Calculated properties

* Ti2Ru3As2 (space group R3m), (10-11) surface, ending in As over Ru, Ti, Ru, As and Ru, from the bulk band edges: HSE electron affinity 3.53 eV
* La2HfO5 (001) (space group #62), top layer O, then La, from the bulk band edges: HSE electron affinity 0.49 eV
* Tl4S3 (space group P21/c), (100) surface, ending in S over 2 Tl, from the bulk band edges: HSE electron affinity 3.16 eV
* Li8TaNb7O24 (10-10) (space group #146), top layer 4 O, then Li4TaNb3O4, from the bulk band edges: r²SCAN electron affinity 3.71 eV
* Ba6Fe8S15 (110) (space group #87), top layer half a plane of Ba2S, then S, from the bulk band edges: r²SCAN electron affinity 3.09 eV
* InF2 (11-1) (space group #15), top layer half a plane of In, then F, from the bulk band edges: r²SCAN electron affinity 4.20 eV
* LaY15O24 (011) (space group #5), top layer 2 O, then 4 O, from the bulk band edges: HSE electron affinity 1.28 eV
* Ba2BS6 (001) (space group #14), top layer Ba, then S and S, from the bulk band edges: HSE electron affinity 2.13 eV
* TlPrTe2 (space group R-3m), (10-110) surface, ending in Te over TlPr, from the bulk band edges: HSE (remark: 4f levels left out) electron affinity 3.40 eV
* LuCuO2 (11-20) (space group #166), top layer LuCuO2, then LuCuO2, from the bulk band edges: r²SCAN electron affinity 1.54 eV
* MgInAlF6 (11-20) (space group #149), top layer F, then F and F, from the bulk band edges: r²SCAN electron affinity 2.40 eV
* RbBa4Sb3O (100) (space group #140), top layer 2 Ba, then Sb, from the bulk band edges: HSE electron affinity 1.03 eV
* InAl3P4 (100) (space group #215), top layer Al (out of InAl), then 2 P, from the bulk band edges: r²SCAN electron affinity 4.24 eV
* CeHf3O8 (010) (space group #2), top layer O, then O and O, from the bulk band edges: HSE electron affinity 4.12 eV
* Sr4Ti5Si4O22 (010) (space group #12), top layer half a plane of Ti2O12, then Sr4Ti3Si4O10, from the bulk band edges: r²SCAN electron affinity 4.87 eV
* CuAlTeSe (space group I212121), (110) surface, ending in CuAlSe2 over CuAlTe2, from the bulk band edges: HSE electron affinity 3.86 eV